m-HfO₂ (111) slab in vacuum (P21/c, 5 cation layers), biaxial strain ε = -1.5%, bare surfaces by r²SCAN+rVV10 (remark: this method missed its lab check) → Δd_1,2/d_bulk (cation layers counted from the surface, average of both surfaces) 0.1 %, Δd_2,3/d_bulk (cation layers counted from the surface, average of both surfaces) 0.4 %
a free-standing (111) film of 10 cation layers cut from polar orthorhombic (Pca21) ZrO2, polar axis c, with 1 × (F⁻ added on the positive face and O replaced by F on the negative face) per 46 Å² cell by r²SCAN+rVV10 (remark: not checked against measurements) → percent change in the distance between cation planes 1 and 2 with respect to the bulk (counting from the positively polarized surface) 0.2 %, percent change in the distance between cation planes 2 and 3 with respect to the bulk (counting from the positively polarized surface) -0.2 %, percent change in the distance between cation planes 3 and 4 with respect to the bulk (counting from the positively polarized surface) -0.1 %, percent change in the distance between cation planes 4 and 5 with respect to the bulk (counting from the positively polarized surface) 0.0 %, percent change in the distance between cation planes 5 and 6 with respect to the bulk (counting from the positively polarized surface) 0.0 %, percent change in the distance between cation planes 6 and 7 with respect to the bulk (counting from the positively polarized surface) 0.0 %
a free-standing (101) film of 5 cation layers cut from tetragonal (P42/nmc) Hf0.5Zr0.5O2, indexed on a 3.6 × 3.6 × 5.2 Å cell, Hf and Zr in alternate planes, bare by r²SCAN+rVV10 (remark: this method missed its lab check) → Δd_1,2/d_bulk (cation layers counted from the surface, average of both surfaces) -1.8 %, Δd_2,3/d_bulk (cation layers counted from the surface, average of both surfaces) -0.3 %
isolated slab of 8 cation layers cleaved from bulk α-Al₂O₃ (corundum, R3̄c) along the (011̄2) plane, planes indexed using lattice constants 4.8, 4.8, 13.0 Å, after adsorption of 3 H₂O on each face of the 24 Å² cell by r²SCAN+rVV10 (remark: not checked against measurements) → Δd_1,2/d_bulk (cation layers counted from the surface, average of both surfaces) 1.6 %, Δd_2,3/d_bulk (cation layers counted from the surface, average of both surfaces) -0.1 %, Δd_3,4/d_bulk (cation layers counted from the surface, average of both surfaces) 0.1 %, Δd_4,5/d_bulk (cation layers counted from the surface, average of both surfaces) 0.0 %